Simulation summary

We ran rev-vdW-DF2 on Ga2MgSe4 (P2/m, No. 10) and found that its energy of formation is -0.73 eV/atom.
When Au3Fe4LaO12 (Im-3, No. 204) is calculated with r2SCAN+U, the energy of formation is -1.49 eV/atom.
We ran r2SCAN+rVV10 on N6P3Sb (P-43m, No. 215) and found that its energy of formation is -0.39 eV/atom.
We ran r2SCAN+rVV10 on BaO2Tl2 (R-3m, No. 166) and found that its energy of formation is -1.55 eV/atom.
We ran r2SCAN on Rh (C2/m, No. 12) and found that its energy of formation is 0.05 eV/atom.
When Cs8In2Na2OS7 (P1, No. 1) is calculated with r2SCAN+rVV10, the energy of formation is -1.35 eV/atom.
We ran r2SCAN+rVV10 on Mg5Sc10Zr2Te21Se3 (P3m1) and found that its energy of formation is -1.32 eV/atom.
When C4CuN4Ni (Cmcm, No. 63) is calculated with r2SCAN+rVV10, the energy of formation is 0.38 eV/atom.
We ran r2SCAN on SnSr3 (Pnma, No. 62) and found that its energy of formation is -0.51 eV/atom.
We ran r2SCAN+U on O25Sc10V4 (I-4, No. 82) and found that its energy of formation is -3.33 eV/atom.
When BaSr2ONF (Pnma) (no spin) is calculated with HSE06, the energy of formation is -2.10 eV/atom.
We ran r2SCAN on In2N3Zn2 (P-3m1, No. 164) and found that its energy of formation is -0.01 eV/atom.
When Co13Ge3 (Pm-3m, No. 221) is calculated with r2SCAN, the energy of formation is 0.00 eV/atom.
We ran r2SCAN on Ge2LaRu2 (I4/mmm, No. 139) and found that its energy of formation is -0.74 eV/atom.
When BSe (R3m, No. 160) is calculated with r2SCAN+D4, the energy of formation is -0.21 eV/atom.
We ran r2SCAN+rVV10 on Cu2S3Te (Cc, No. 9) and found that its energy of formation is -0.14 eV/atom.
When As4CsLaRu4 (P4/mmm, No. 123) is calculated with PBEsol, the energy of formation is -0.58 eV/atom.
We ran revTPSS on Ga2NbZn (I4/mmm, No. 139) and found that its energy of formation is -0.29 eV/atom.
We ran r2SCAN+rVV10 on Br2Cl14Mg5Rb6 (I4mm, No. 107) and found that its energy of formation is -2.23 eV/atom.
We ran r2SCAN on C5NbZr4 (I4/m, No. 87) and found that its energy of formation is -0.94 eV/atom.
We ran r2SCAN+rVV10 on C5N10Na12 (C2/m, No. 12) and found that its energy of formation is -0.51 eV/atom.
We ran HSE06 on O8RaRuS2 (P-3, No. 147) and found that its energy of formation is -1.67 eV/atom.
When Ba7O21Ta6 (R-3m, No. 166) is calculated with r2SCAN+rVV10, the energy of formation is -3.33 eV/atom.
When CdGaLiS3 (Cc, No. 9) is calculated with r2SCAN+rVV10, the energy of formation is -1.05 eV/atom.
We ran r2SCAN+U on Ni37O40Os2 (P1, No. 1) and found that its energy of formation is -1.16 eV/atom.
We ran HSE06 on Ga2MgS5Zn (Pm, No. 6) and found that its energy of formation is -0.99 eV/atom.
We ran r2SCANh on Ge6HgIn14S28 (P-1, No. 2) and found that its energy of formation is -0.57 eV/atom.
When BiOTi2 (P21/m, No. 11) is calculated with r2SCAN+rVV10, the energy of formation is -1.39 eV/atom.
When AlHfNi (Imma, No. 74) is calculated with r2SCAN, the energy of formation is -0.58 eV/atom.
When CuP15 (P-1, No. 2) is calculated with r2SCAN, the energy of formation is -0.03 eV/atom.
We ran r2SCAN+rVV10 on BaTiN2 (Pbca) and found that its energy of formation is -1.56 eV/atom.
We ran r2SCAN on CaO6Ta2 (Pbcn, No. 60) and found that its energy of formation is -3.27 eV/atom.